When the aqueous oxidation of the Si-Si bond of SiH(OH)-SiH2 in the ring SiH(OH)(SiH2)3 (a cluster model of amorphous silicon) by H2O2 (microsolvated by 3 additional H2O, c(etchant) = 1 mol/L, oxidation in multiple steps) is calculated with LC-ωPBE-D3(BJ)/SMD//B3LYP-D4 (remark: this method missed its lab check), the ΔG‡ at 25 °C (maximum rise in G from the reactants or any prior minimum) is 94.4 kJ mol⁻¹ and the base-10 logarithm of the per-bond Eyring rate in s⁻¹ at 25 °C and an etchant concentration of 1 mol L⁻¹ is -3.7. When the aqueous cleavage of the Ti-O bond of Ti(OH)3-OTi(OH)3 (a cluster model of TiO2) by HF2⁻ with NH4⁺ (3 further explicit waters, etchant at 1 mol/L, its parts already together, a path on which the metal first binds the new group) is calculated with ωB97M-V/SMD//B3LYP-D4 (remark: this method missed its lab check; B3LYP-D4 and ωB97M-V disagree, so the saddle may be misplaced; the metal has fewer neighbors than in many solids, so may react far more easily than its film; the metal may hold too few waters; ωB97M-V's barriers on metals are below measured ones; forms with a further bridge, which can be much lower, were left out), the ΔG‡ at 25 °C (maximum rise in G from the reactants or any prior minimum) is 59.3 kJ mol⁻¹ and the log10 of the pseudo-first-order Eyring rate constant per bond in s⁻¹ at 25 °C and 1 mol/L preassociated etchant is 2.4. We ran r2SCAN-D4/SMD//B3LYP-D4 on the aqueous cleavage of the Si-O bond of Si(OSiH3)2(OH)-OH (a cluster model of SiO2) by H3PO4 with H3O⁺ (3 further explicit waters, etchant at 1 mol/L, its parts already together, an alternative to the lowest path found, associative path) (remark: this method missed its lab check) and found that its ΔG‡ at 25 °C (maximum rise in G from the reactants or any prior minimum) is 62.4 kJ mol⁻¹. We ran ωB97M-V/C-PCM//B3LYP-D4 on the aqueous oxidation of the Ge-Ge bond of GeH3-GeH3 (a cluster model of germanium) by peracetic acid with HF (one-step oxidation mechanism, with 3 additional explicit waters, etchant as a preformed complex at 1 M) (remark: this method missed its lab check; B3LYP-D4 and ωB97M-V disagree, so the saddle may be misplaced; probably too high, as this functional overestimates saddles with a long O-O bond; ωB97M-V's barriers for Ge and SiGe are far above those from measured etch rates) and found that its ΔG‡ at 25 °C (maximum rise in G from the reactants or any prior minimum) is 171.4 kJ mol⁻¹ and its log10 of the pseudo-first-order Eyring rate constant per bond in s⁻¹ at 25 °C and 1 mol/L preassociated etchant is -17.2. When the Ge-H bond cleavage of cluster Ge(SiH3)3-H (SiGe model) by H2O(aq) helped by H3PO4 (with 3 extra water molecules treated explicitly, 1 mol L⁻¹ etchant, direct pathway involving no adduct) is calculated with ωB97M-V/C-PCM//B3LYP-D4 (remark: this method missed its lab check; ωB97M-V's barriers for Ge and SiGe are far above those from measured etch rates), the ΔG‡ at 25 °C (maximum rise in G from the reactants or any prior minimum) is 152.9 kJ mol⁻¹ and the base-10 logarithm of the per-bond Eyring rate in s⁻¹ at 25 °C and an etchant concentration of 1 mol L⁻¹ is -14.0. When the Si–Si oxidation reaction between the HO2⁻ anion and the Si(OH)3–Si(SiH3)3 molecular cluster model of silicon in water (microsolvated by 3 additional H2O, c(etchant) = 1 mol/L, oxidation in multiple steps) is calculated with r2SCAN-D4/SMD//B3LYP-D4 (remark: this method missed its lab check), the ΔG‡ at 25 °C (maximum rise in G from the reactants or any prior minimum) is 44.8 kJ mol⁻¹ and the base-10 logarithm of the per-bond Eyring rate in s⁻¹ at 25 °C and an etchant concentration of 1 mol L⁻¹ is 4.9. We ran ωB97M-V/C-PCM//B3LYP-D4 on Si–O bond cleavage in Si(OSiH3)2(OH)-OH (SiO2 cluster model) by HF with HCl in aqueous solution (1 M pre-complexed etchant, +3 explicit H2O, associative route, alternative to the lowest route found) (remark: this method missed its lab check) and found that its ΔG‡ at 25 °C (maximum rise in G from the reactants or any prior minimum) is 63.7 kJ mol⁻¹. We ran r2SCAN-D4/SMD//B3LYP-D4 on the aqueous cleavage of the Zr-O bond of Zr(OSiH3)2(OH)-OSiH3 (a cluster model of a silicate of Zr) by HF with H3O⁺ (3 further explicit waters, etchant at 1 mol/L, its parts already together, a path on which the metal first binds the new group) (remark: this method missed its lab check; the metal has fewer neighbors than in many solids, so may react far more easily than its film; the metal may hold too few waters; ωB97M-V's barriers on metals are below measured ones; forms with a further bridge, which can be much lower, were left out) and found that its ΔG‡ at 25 °C (maximum rise in G from the reactants or any prior minimum) is 34.3 kJ mol⁻¹ and its log10 of the pseudo-first-order Eyring rate constant per bond in s⁻¹ at 25 °C and 1 mol/L preassociated etchant is 6.8. When the aqueous cleavage of the Ge-O bond of Ge(OH)3-OSiH3 (a cluster model of SiGe's oxide) by HF (2 further explicit waters, etchant at 1 mol/L, associative path) is calculated with ωB97M-V/C-PCM//B3LYP-D4 (remark: this method missed its lab check), the ΔG‡ at 25 °C (maximum rise in G from the reactants or any prior minimum) is 37.3 kJ mol⁻¹ and the base-10 logarithm of the per-bond Eyring rate in s⁻¹ at 25 °C and an etchant concentration of 1 mol L⁻¹ is 6.3. We ran ωB97M-V/C-PCM//B3LYP-D4 on OH⁻-mediated In–N bond scission in the InN model cluster In(OH)2(H2O)-NHIn(OH)2(H2O) in water (3 extra explicit H2O, [etchant] = 1 M, hydrolysis pathway) (remark: this method missed its lab check; the metal has fewer neighbors than in many solids, so may react far more easily than its film; the metal may hold too few waters; ωB97M-V's barriers on metals are below measured ones; forms with a further bridge, which can be much lower, were left out) and found that its ΔG‡ at 25 °C (maximum rise in G from the reactants or any prior minimum) is 57.8 kJ mol⁻¹ and its base-10 logarithm of the per-bond Eyring rate in s⁻¹ at 25 °C and an etchant concentration of 1 mol L⁻¹ is 2.7. When the Si(OH)3-NHSiH3 + H3O⁺ acid hydrolysis reaction in water (Si–N cleavage, silicon nitride cluster model) (1 extra explicit H2O, 1 M etchant, associative mechanism) is calculated with ωB97M-V/SMD//B3LYP-D4 (remark: this method missed its lab check; with so few waters the barrier may be far off; ωB97M-V's Si-N barriers are far below those from measured etch rates), the ΔG‡ at 25 °C (maximum rise in G from the reactants or any prior minimum) is 23.8 kJ mol⁻¹, the base-10 logarithm of the per-bond Eyring rate in s⁻¹ at 25 °C and an etchant concentration of 1 mol L⁻¹ is 8.6 and the log_10 of the per-bond second-order Eyring rate constant (M⁻¹ s⁻¹) at 25 °C in the dilute limit is 8.6. We ran ωB97M-V/SMD//B3LYP-D4 on the Si–Si oxidation reaction between the HO2⁻ anion and the SiH(SiH3)2–SiH3 molecular cluster model of silicon in water (+4 explicit H₂O, c(etchant) = 1 mol/L, stepwise oxidation, alternative to the most favorable path found) (remark: this method missed its lab check) and found that its ΔG‡ at 25 °C (maximum rise in G from the reactants or any prior minimum) is 57.2 kJ mol⁻¹. We ran PBE0-D3(BJ)/SMD//B3LYP-D4 on HF-induced splitting of SiH2(GeH3)-GeH3 (SiGe model cluster) at its Si–Ge bond with H3O⁺ as co-reactant under aqueous conditions (1 M pre-complexed etchant, +3 explicit H2O, associative route, alternative to the lowest route found) (remark: this method missed its lab check; rough, as a constrained structure stands in for a saddle; ωB97M-V's barriers for Ge and SiGe are far above those from measured etch rates) and found that its ΔG‡ at 25 °C (maximum rise in G from the reactants or any prior minimum) is 135.8 kJ mol⁻¹. When the breaking of the Si–O bond by an aqueous OH⁻ ion in a Si(OSiH3)2(NH2)-OSiH3 cluster representing silicon oxynitride (3 additional explicit water molecules, 1 M etchant, associative mechanism) is calculated with ωB97M-V/C-PCM//B3LYP-D4 (remark: this method missed its lab check; probably overstates the barrier, as another protonated group would leave first), the free energy of activation ΔG_act (25 °C, max. rise from reactants or any prior minimum, even off-path) is 45.5 kJ mol⁻¹. We ran ωB97M-V/C-PCM//B3LYP-D4 on the aqueous cleavage of the Si-Si bond of SiH(SiH3)2-SiH3 (a cluster model of silicon) by HF2⁻ (1 further explicit water, etchant at 1 mol/L, associative path) (remark: this method missed its lab check; rough, as its top isn't a saddle; with so few waters the barrier may be far off) and found that its ΔG‡ at 25 °C (maximum rise in G from the reactants or any prior minimum) is 114.3 kJ mol⁻¹ and its base-10 logarithm of the per-bond Eyring rate in s⁻¹ at 25 °C and an etchant concentration of 1 mol L⁻¹ is -7.2. When the aqueous cleavage of the Si-O bond of SiF-O at a bridgehead of the cage Si(OSiH2O)3SiH (a cluster model of SiO2) by F⁻ (associative alternative to the lowest reaction path identified, at 1 M etchant with 3 more explicit waters) is calculated with ωB97M-V/SMD//B3LYP-D4 (remark: this method missed its lab check), the ΔG‡ at 25 °C (maximum rise in G from the reactants or any prior minimum) is 54.0 kJ mol⁻¹.